First-principles data

monoclinic HfO2 [P21/c], Tc on Hf's site, net spin 1 μB at charge -4 and 0 μB at charge -5; HISS (remark: one charge is never the lowest (negative U)); mass-weighted displacement ΔQ between the charge states (-4/-5): 2.31 amu^½ Å; largest displacement of an atom between the charge states (-4/-5): 0.13 Å
beta-trisilicon tetranitride [P6₃/m], silicon-site antimony, net spin 0 μB at charge +1 and 1 μB at charge 0; HISS (remark: one charge is never the lowest (negative U)); mass-weighted displacement ΔQ between the charge states (+1/0): 2.50 amu^½ Å; largest displacement of an atom between the charge states (+1/0): 0.22 Å
α-quartz silicon(IV) oxide, silicon-site hafnium adjacent to an oxygen-site vacancy, net spin 1 μB at charge +1 and 0 μB at charge 0; DD-r²SCAN (remark: one charge is never the lowest (negative U)); mass-weighted displacement ΔQ between the charge states (+1/0): 2.72 amu^½ Å; largest displacement of an atom between the charge states (+1/0): 0.32 Å
4H-SiC [P63mc], interstitial Pt, net spin 1 μB at charge -1 and 0 μB at charge -2; HSE; mass-weighted displacement ΔQ between the charge states (-1/-2): 1.47 amu^½ Å; largest displacement of an atom between the charge states (-1/-2): 0.12 Å
c-elemental silicon, substitutional yttrium dopant, net spin 0 μB at charge +1 and 1 μB at charge 0; HSE; mass-weighted displacement ΔQ between the charge states (+1/0): 5.66 amu^½ Å; largest displacement of an atom between the charge states (+1/0): 0.46 Å